Computed values

According to r2SCAN+U, Sr₂MnCrO₆ (space group P4/mmm) has a worst-axis ρ_0λ of 62.3 ×10⁻¹⁶ Ω m² and a spin polarization of the current of -100 %. According to r²SCAN, NaInSn (space group P63mc) has an In–Sn nearest-neighbor distance of 2.94 Å and a Na–In nearest-neighbor distance of 3.19 Å. At the HSE level, Co₄Si (space group I4/m) shows a calculated E_gap of 0.00 eV. According to r2SCAN with spin–orbit coupling, Ra₂AtBrF₂ (space group P4mm) has an energy separation of the spin-split valence bands of 0.00 meV and a conduction band spin-splitting energy of 0.00 meV. At the r²SCAN level, ScZn₃P₃ (space group P6₃/mmc) shows a V_zz(Sc) of 0.90 ×10²¹ V/m², a η_Q(Sc) of 0.00, a Sc quadrupolar coupling constant C_Q (absolute value) of 4.76 MHz and a highest-frequency Sc NQR line of 1.02 MHz. According to r²SCAN, SrCaSn₂ (space group P4/mmm) has an average net Bader charge per Sr atom of 1.27 e, an average net Bader charge per Ca atom of 1.33 e and an average net Bader charge per Sn atom of -1.30 e. At the r2SCAN shifted to the HSE06 gap level, BaHfS₃ (space group R3̄c) shows a long-wavelength limit of the optical refractive index n_∞ of 2.70, a high-frequency relative permittivity of 7.31, an index of refraction n for 589 nm light of 3.20, a double refraction at long wavelengths of 0.012, a refractive-index anisotropy at 589 nm of 0.108 and a direct absorption onset at α = 1 μm⁻¹ of 2.09 eV. According to HSE, Cu₃Cr₂O₈ (space group P1̄) has a calculated E_g (direct) of 1.92 eV. According to r²SCAN, Ta2MoPt (space group P4/mmm) has a ħω_p (intraband, unscreened) of 5.25 eV, an energy of the lowest-lying plasmon of 15.01 eV, an opaque-surface solar absorptance α_sol of 39 %, a visible light transmission (VLT) through a 10 nm film of 11 %, a width of the hyperbolic frequency range of 0.00 eV and an average interband ε₂ between 800 and 2500 nm of 25. At the r²SCAN level, Gd4SiS3 (space group I4/mmm) shows a Gd–Si nearest-neighbor distance of 2.83 Å and a Gd–S nearest-neighbor distance of 2.84 Å. According to r2SCAN+rVV10, Rb2TiP2 (space group Ibam) has a ΔE_f of -0.81 eV atom⁻¹. At the r2SCAN+rVV10 level, HgCdSe₂ (space group Pmn2₁) shows a ΔE_hull of 16 meV atom⁻¹, a cohesive energy of 2.34 eV atom⁻¹, a ρ of 6.81 g/cc and a formation energy with SOC of -0.479 eV atom⁻¹.